Simulation summary

| Compound | Space group | System | Theory | Remark | Result |
|---|---|---|---|---|---|
| hydroxylated (001) face of monoclinic-phase HfO2 bearing 7.6 bridging OH groups per square nanometer | - | surface Hf atom (bonded to 6 O, and to O of the adsorbate; 1.1 Å below the adsorbate-free surface's top heavy atom) beside intact adsorbed acetic acid, surface coverage 0.95 nm⁻² | r2SCAN ΔSCF on r2SCAN+rVV10 geometries | its lab check passed, but had no case like this; its calibration, in a metal, may not carry over; at best metastable, as a reacted form is lower; less sure for a transition metal in a compound | Hf 4f7/2 core ionization energy (relative to the vacuum level of the surface with no adsorbate, calibrated using one experimental peak) 21.46 eV |
| gas-phase reaction TaBr2Cl3 + HCl → TaBrCl4 + HBr | - | - | transition-state theory with Eckart tunneling on CCSD(T)//ωB97X-D3(BJ) | the same calculation in ωB97M-V missed its lab check on rates; its basis overbinds saddles with such heavy atoms, so the barrier is probably too low | log₁₀[k∞(100 °C)/(cm³ molec⁻¹ s⁻¹)] -16.1; log₁₀[k∞(200 °C)/(cm³ molec⁻¹ s⁻¹)] -15.6; log₁₀[k∞(300 °C)/(cm³ molec⁻¹ s⁻¹)] -15.2; log₁₀[k∞(400 °C)/(cm³ molec⁻¹ s⁻¹)] -14.8 |
| a Se vacancy with added O near the interface of amorphous Al2O3 on monolayer WSe2 | - | 1.6 Å into the monolayer WSe2 from interface 1 | HSE06+D3(BJ) | one site in one model; includes a wider rearrangement of the stack; not checked against measurements | ΔE_pass vs. O2 molecules, Fermi level at the monolayer WSe2 midgap (exothermic < 0) -4.54 eV; passivation reaction energy (negative if exothermic) from H2O, releasing H2 (Fermi level at mid-gap of monolayer WSe2) -1.92 eV |
| fluorinated α-Al2O3(1-102) with surface densities of 8.2 nm⁻² terminal F and 8.2 nm⁻² bridging F | - | etch step *AlF + *O + HF(g) + HF(g) → *AlF-F + *O-H + HF(g), where F is shared with Al (HF splitting its H-F bond over AlF and O, with a second HF as the proton's relay), at a site with one Al that starts bonded to O at 1.83, O at 1.85, O at 1.88, O at 1.94, O at 2.00 and F at 1.93 Å, 1.22 nm² cell | r2SCAN+rVV10 | other bonds change too; the product isn't quite the equation's; the surface is metastable, as it has a lower form | ΔE_ZPE (separated reactants → separated products) 0.13 eV |
| first transition state for breaking the Si-Ge bond between Si(GeH3)2(OH) and GeH3 (SiGe cluster model) by HF2⁻ in the presence of NH4⁺ in water | - | 3 further explicit waters, etchant at 1 mol/L, its parts already together, associative path; at this point: Si-F forms | ωB97M-V/SMD//B3LYP-D4 | - | Si-Ge Wiberg bond order (bond to the leaving group) 0.87; IAO-derived charge of the silicon center 0.73 e; charge of the departing Ge atom in the intrinsic atomic orbital basis 0.09 e; Si-F WBO (bond being formed) 0.17 |
| the gas-phase dissociative ionization e⁻ + La(OH)(OiPr)2 → La(OH)(OiPr) + OiPr⁺ (rearranged) + 2 e⁻ | - | - | PBE0-D3(BJ)//ωB97X-D3(BJ) | not checked against measurements | thermochemical threshold Eth(0 K) 10.16 eV |
| Nb_4 cluster on the clean wurtzite ZnO(10-10) surface | - | lowest total energy among the structures sampled, no cluster-surface reaction | PBEsol | the same calculation in r2SCAN+rVV10 missed its lab check; rests on an intact structure that is metastable against reacting with the surface; the program warned about an electronic state; the flat form isn't level | cohesive energy per atom of the adsorbed cluster, including its bonding to the surface, vs. free atoms (positive = bound) 5.62 eV |
| hexagonal lanthanum oxide | P-3m1 | cobalt atom occupying a lanthanum lattice site, charge +1, spin 5/2, about C3v symmetry, nucleus: Co with 4 O at 1.79 to 1.84 Å, part of the defect and with the most spin | PBEsol on HSE06 geometries | - | Voronoi spin population of the atom 3.001 electrons |